Within r2SCAN, CaLa<sub>2</sub>Y<sub>4</sub> intermetallic [R-3m, no. 166] is found to have a largest sphere-integrated spin magnetisation of 0.44 μ_B.
SrOsTeO<sub>6</sub> [P312, no. 149] was studied in r2SCAN, where its largest sphere-integrated spin magnetisation equals 1.08 μ_B.
Within r2SCAN, La2FeRuAs2O2 [P-4m2] is found to have a largest sphere-integrated spin magnetisation of 2.70 μ_B.
scandium manganese iron carbide (Sc<sub>2</sub>Mn<sub>4</sub>Fe<sub>3</sub>C<sub>3</sub>) [C2/c, no. 15] was studied in r2SCAN, where its largest sphere-integrated spin magnetisation equals 2.93 μ_B and its total energy of the lowest non-AM ordering minus that of the lowest AM ordering equals -59 meV per magnetic atom.
magnesium manganese selenide (Mg<sub>3</sub>MnSe<sub>4</sub>) [P2/c, no. 13] was studied in r2SCAN, where its largest sphere-integrated spin magnetisation equals 4.45 μ_B.
Within r2SCAN+rVV10, aluminum chromium telluride (AlCrTe<sub>4</sub>) [P2/m, no. 10] is found to have a largest sphere-integrated spin magnetisation of 2.98 μ_B.
Within r2SCAN+U, cerium niobium oxide (Ce<sub>5</sub>Nb<sub>2</sub>O<sub>12</sub>) [C2/m, no. 12] is found to have a largest sphere-integrated spin magnetisation of 0.97 μ_B.
Within r2SCAN+U, Ba2CoSi2O7 [C2/c] is found to have a largest sphere-integrated spin magnetisation of 2.52 μ_B.
chromium manganese gallium nitride (Cr<sub>2</sub>Mn<sub>4</sub>Ga<sub>3</sub>N<sub>3</sub>) [C2/c, no. 15] was studied in r2SCAN, where its largest sphere-integrated spin magnetisation equals 3.23 μ_B and its total energy of the lowest non-AM ordering minus that of the lowest AM ordering equals -120 meV per magnetic atom.
Within r2SCAN, manganese phosphide (Mn<sub>12</sub>P<sub>7</sub>) [P-6, no. 174] is found to have a largest sphere-integrated spin magnetisation of 3.22 μ_B.
Zr<sub>6</sub>MnGa<sub>2</sub> intermetallic [P-62m, no. 189] was studied in r2SCAN, where its largest sphere-integrated spin magnetisation equals 2.43 μ_B.
Within r2SCAN, CaCrGe3 [P63/mmc] is found to have a largest sphere-integrated spin magnetisation of 2.57 μ_B, a mean spin-splitting energy over the uppermost 1 eV of the occupied bands of 0.064 eV, a splitting between spin-up and spin-down bands averaged over the bottom 1 eV of empty states of 0.083 eV, a highest degree of spin polarisation of an electric current of 0.0 % and a total energy of the lowest non-AM ordering minus that of the lowest AM ordering of 53 meV per magnetic atom.